Simulation summary

| formula | space group | case | method | remark | isotropic ²⁹Si hyperfine parameter A_iso [MHz] | ²⁹Si anisotropic hyperfine parameter b (with A∥ = a + 2b) [MHz] |
|---|---|---|---|---|---|---|
| diamond cubic Si | Fd-3m | Al on Si's site next to Ga on Si's site, charge -1, spin 1/2, about C3v symmetry, nucleus: Si with 4 Si at 2.35 to 2.36 Å, 3.71 Å from the atom with the most spin, mean of 3 alike | PBEsol on HSE06 geometries | the isotropic part lacks core polarization | -17.9 | -3.97 |